Within vdW-DF, Pt₁₂RhIr₂ (I4/m) (remark: doubtful: it includes the strain energy of another functional's geometry) is found to have an energy of mixing from RhPt4 and IrPt4 in the I4/m structure of -1.014 meV/atom.
IrRh2Pt12 (I4/m) was studied in vdW-DF (remark: doubtful: it includes the strain energy of another functional's geometry), where its energy of mixing from RhPt4 and IrPt4 in the I4/m structure equals -0.923 meV/atom.